With r2SCAN, we obtain for CaNb2O6 (space group C2/m) an energy above the ground-state hull of 16 meV atom⁻¹, an energy of cohesion of 6.67 eV per atom and a density ρ of 4.31 g cm⁻³. Experiment gives CaNb2O6 (orthorhombic, Pbcn) a density of 4.7 g/cm³ (single crystal, directly measured, not X-ray, direct density measurement).
Calculations on monoclinic C7H6N4Zn (space group #15) with r²SCAN+rVV10 yield an energy above the ground-state hull of 208 meV atom⁻¹, an energy of cohesion of 4.94 eV per atom and a density ρ of 1.67 g cm⁻³.
With r²SCAN+rVV10 with HSE06 band edges, we obtain for Re on Mo's site in WMoSe4 (space group P-6m2) (in the growth that favours it most) an E_form (E_F at midgap) of 0.74 eV.
Calculations on zirconium vacancy diffusion in hexagonal CSb3Zr5 (space group #193) (path: the easiest that leads in all three directions) with r²SCAN on a learned potential's paths yield an energy barrier for 3D migration of 4.91 eV.
With r²SCAN+rVV10, we obtain for a (001)-oriented tetragonal AgCuIn2Se4 surface (space group #82) (a half layer of Se termination above CuIn, from the bulk band edges) an ionisation energy of 4.8 eV.
With r2SCAN, we obtain for a small electron polaron in monoclinic strontium gallate (space group #4) (remark: no self-trapped carrier was found) a self-trapping energy of 0.00 eV.
Calculations on the calcium self-interstitial in orthorhombic dicalcium stannate (space group #55) (in the growth that favours it most) with r²SCAN with HSE06 band edges (remark: further charges may be stable) yield an E_form at the VBM (q = +2) of -2.01 eV, an E_form at the VBM (q = +1) of 1.84 eV and an E_form at the VBM (q = 0) of 4.86 eV.
With r²SCAN with HSE06 band edges, we obtain for cubic platinum dinitride (space group #205) a p-type Fermi-level pinning energy relative to the valence band maximum of -1.42 eV and an n-type doping limit below the CBM of -0.14 eV.
Calculations on CaTi2O5 (space group Pbam) with r2SCAN yield a Ti–O nearest-neighbor distance of 1.81 Å and a Ca–O nearest-neighbor distance of 2.38 Å.
Calculations on a (001)-oriented monoclinic mercuric tungstate surface (space group #15) (a half layer of Hg termination above 2 O) with r2SCAN yield a vertical relaxation of surface mercury (negative towards the centre of the slab) of -0.01 Å.
Calculations on Tm on Au's site in K2AuP (space group Cmcm) with HSE06 (remark: 4f levels left out) yield a (+/2+) defect level above the top of the valence band of 0.11 eV, a (+/2+) defect level below the bottom of the conduction band of 1.38 eV, a (0/+) defect level above the top of the valence band of 0.74 eV and a (0/+) defect level below the bottom of the conduction band of 0.75 eV.
With r2SCAN, we obtain for a (111)-oriented orthorhombic AlB2Co2 surface (space group #65) (B termination above Co) a vertical relaxation of surface boron (negative towards the centre of the slab) of 0.01 Å.
Calculations on the (110) surface of Gd2O3 (space group Ia-3) (ending in Gd4O6 over GdO2 and, on the other side, ending in GdO2 over O) with r2SCAN yield an averaged surface energy E_surf of 1.22 J/m^2, an E_SS − E_V (filled surface states) of 0.24 eV, a depth of empty surface states below the conduction band minimum of 0.44 eV and a half the trace of the mean surface stress tensor (tensile positive) of 0.2 N/m.
Calculations on a (10-1)-oriented monoclinic ordered Mg0.5Hg0.5S surface (space group #8) (MgHgS2 termination above MgHgS, from the bulk band edges) with r2SCAN yield an ionisation energy of 6.2 eV.
With r²SCAN with HSE06 band edges, we obtain for antisite sulfur on the tin sublattice in orthorhombic S3SnSr (space group #62) (in the growth that favours it most) (remark: further charges may be stable) an E_form (E_F at midgap) of 1.79 eV.
Calculations on the random-alloy phase of Ca2Sr2IrO6 (space group #167) with r2SCAN yield a V/N of 14 A^3/atom.
Calculations on sulfur incorporated on the nitrogen sublattice complexed with iron incorporated on the gallium sublattice in wurtzite gallium mononitride (space group #186) with r2SCAN yield a binding energy of the complex (positive if bound) for (Fe_Ga-S_N)• from Fe_Ga× + S_N• of 0.14 eV and a binding energy of the complex (positive if bound) for (Fe_Ga-S_N)× from Fe_Ga′ + S_N• of 1.07 eV.
With r²SCAN+rVV10, we obtain for Ba3Ir (space group Cmmm) a layer thickness between outermost atomic planes of 4.05 Å, a stacking period per layer in the parent crystal of 7.02 Å and a nearest atom-pair distance across the interlayer gap of 4.31 Å.
With r²SCAN with HSE06 band edges, we obtain for an yttrium vacancy in rhombohedral O12TeY6 (space group #148) (remark: further charges may be stable) a luminescence band width at 300 K for capture of an electron by the defect with charge -2 of 0.71 eV.
With r²SCAN with HSE06 band edges, we obtain for C on Ga's site in FeGa3 (space group P42/mnm) (site 4c at 0 0.5 0, in the growth that favours it most) (remark: further charges may be stable) an E_form (E_F at midgap) of 2.58 eV.
Calculations on N on O's site in orthorhombic LaGaO3 (space group Pnma) (site 8d at 0.23 0.54 0.73) with r²SCAN with HSE06 band edges yield a luminescence band width at 300 K for capture of an electron by the defect with charge 0 of 0.60 eV.
Calculations on antisite tellurium on the bismuth sublattice in smirnite (Bi2O5Te) (site 4c at 0.12 0.25 0) with r²SCAN+rVV10 with HSE06 band edges (remark: further charges may be stable) yield a (-/+) defect level above the top of the valence band of 3.04 eV and a (-/+) defect level below the bottom of the conduction band of 0.10 eV.
Calculations on phosphorus incorporated on the sulfur sublattice in rhombohedral DyKS2 (space group #166) with r²SCAN+rVV10 with HSE06 band edges yield an unpaired-electron count n_unp at a net charge of +3 of 0.00, an unpaired-electron count n_unp at a net charge of +2 of 1, an unpaired-electron count n_unp at a net charge of 0 of 1 and an unpaired-electron count n_unp at a net charge of -1 of 0.00.
Calculations on triclinic BeF6InV (space group #1) with r²SCAN+U+rVV10 yield a net magnetisation M of the isolated layer of 2 μB per formula unit, a layer thickness between outermost atomic planes of 3.94 Å, a stacking period per layer in the parent crystal of 5.67 Å and a nearest atom-pair distance across the interlayer gap of 3.04 Å.
Calculations on a (110)-oriented double perovskite Ba2IrLuO6 surface (2 O termination above Ba2LuIrO2) with r2SCAN yield a surface energy γ of 1.5 J/m^2.
With r²SCAN with HSE06 band edges, we obtain for Ca on Sr's site in Sr2CaBN3 (space group P4/mmm) (in the growth that favours it most) an E_form at the VBM (q = 0) of 0.00 eV and an E_form at the VBM (q = -1) of 2.17 eV.
With r2SCAN, we obtain for a (110)-oriented tetragonal Ge2MgTm2 surface (space group #127) (a half layer of Mg termination above Tm) a vertical relaxation of surface magnesium (negative towards the centre of the slab) of -0.06 Å.
Calculations on magnesium incorporated on the beryllium sublattice in alpha-beryllium dichloride with r²SCAN+rVV10 with HSE06 band edges yield an unpaired-electron count n_unp at a net charge of +1 of 1, an unpaired-electron count n_unp at a net charge of 0 of 0.00 and an unpaired-electron count n_unp at a net charge of -1 of 1.
Calculations on a (102)-oriented tetragonal AgFSrTe surface (space group #129) (AgF termination above Te) with r2SCAN yield a surface energy γ of 0.4 J/m^2.
Calculations on carbon incorporated on the arsenic sublattice in rhombohedral Ag3As2K3 (space group #166) with HSE06 yield a (0/+) defect level above the top of the valence band of 0.17 eV, a (0/+) defect level below the bottom of the conduction band of 1.47 eV, a (-/0) defect level above the top of the valence band of 1.05 eV and a (-/0) defect level below the bottom of the conduction band of 0.59 eV.
With HSE06, we obtain for a (100)-oriented orthorhombic strontium dihydroxide surface (space group #62) (H termination above H and O, from the bulk band edges) an ionisation energy of 6.0 eV.
With HSE06, we obtain for a hydrogen interstitial defect in rhombohedral O6PdSr3Zn (space group #167) a (0/+) defect level above the top of the valence band of 2.28 eV, a (0/+) defect level below the bottom of the conduction band of 1.54 eV, a (-/0) defect level above the top of the valence band of 2.87 eV and a (-/0) defect level below the bottom of the conduction band of 0.95 eV.